Computed values

Formula  Symmetry  System  Functional  Remark  Result  measured
orthorhombic Hf<sub>3</sub>SiO<sub>8</sub>  Immm, No. 71  -  revPBE  -  harmonic mean of the directional hole effective masses 1.776 m0  -
rocksalt titanium nitride  -  (001) plane strained biaxially by +1.5%  MEAM (force field)  without LO-TO splitting  ω<sub>max</sub>(Γ) 500 cm-1  -
cubic ZrIr<sub>4</sub>Hg intermetallic  F-43m, No. 216  -  DFT-LDA  -  ΔE<sub>f</sub> -0.22 eV/atom  -
orthorhombic NbMnB<sub>4</sub> (niobium manganese boride)  Pmmm, No. 47  [010] axis strained uniaxially by +1.5%  GGA-PBEsol  -  near-Fermi-level density of states (DOS, window half-width ≈ 0.4 eV) 0.404 states/eV per atom; largest atomic spin magnetic moment 1.966 μB; energy relative to the unstrained structure 2.269 meV/atom; σ (uniaxial, tension positive) 5.739 GPa  -
monoclinic Ni<sub>3</sub>CoGeSi<sub>3</sub>  Pm, No. 6  -  DFT-LDA  -  volume per atom 11.8 Å³ per atom  -
hexagonal In<sub>2</sub>GaAlSe<sub>6</sub> (indium gallium aluminum selenide)  P-6m2, No. 187  -  PBEsol+D3  -  volume per atom 24.4 Å³ per atom  -
BiTeCl  P63mc  +4.5% biaxial strain in the (0001) plane  PET-OMat-S+D3(BJ) (machine-learned potential)  -  volume per atom 33.4 Å³ per atom  -
HfTi3AlN3  P-3m1  +2.4% uniaxial strain along [0001]  DFT-LDA  -  ⟨ε<sub>⊥</sub>⟩ -0.533 %  -
tetragonal IrCo<sub>2</sub>Ni intermetallic  P4/mmm, No. 123  -  PET-OMat-S (machine-learned potential)  not the ground state  bulk modulus B 154 GPa  -
cubic HfSiO<sub>4</sub> (hafnium silicate)  F-43m, No. 216  -  GGA-PBE  -  bulk modulus B 107 GPa  -
Al2SeS  P-6m2  -  SevenNet-0+D3(BJ) (machine-learned potential)  without LO-TO splitting  ω<sub>max</sub>(Γ) 512 cm-1  -
orthorhombic Mg<sub>2</sub>CdZn<sub>2</sub>S<sub>5</sub> (magnesium cadmium zinc sulfide)  Imm2, No. 44  -  r2SCAN+D3(BJ)-ATM  -  volume per atom 21.6 Å³ per atom  -
orthorhombic CrTaS<sub>4</sub> (chromium tantalum sulfide)  Cmmm, No. 65  keeping the CrTaSe<sub>4</sub> lattice  GGA-PBEsol  -  near-Fermi-level density of states (DOS, window half-width ≈ 0.2 eV) 0.428 states/eV per atom; spin polarisation in the vicinity of the Fermi level 73.79 %; largest atomic spin magnetic moment 2.765 μB  -
monoclinic Na<sub>3</sub>HF<sub>2</sub>  C2/m, No. 12  [100] axis strained uniaxially by +0.8%  GGA-PBE  -  lattice parameter a 10.68 Å; lattice parameter b 4.720 Å; cell length c 6.692 Å; crystal density 2.244 g cm⁻³; ⟨d<sub>NN</sub>⟩ 2.352 Å; shortest F nearest-neighbour distance 2.346 Å  -
tetragonal Ba<sub>2</sub>PbSnO<sub>6</sub> (barium lead tin oxide)  P4/mmm, No. 123  [110] axis strained uniaxially by -0.5%  r²SCAN  -  volume per atom 14.9 Å³ per atom  -
C15 Al<sub>2</sub>Ca  -  -  GGA-PBEsol  -  bulk modulus B 59 GPa  bulk modulus = 47 GPa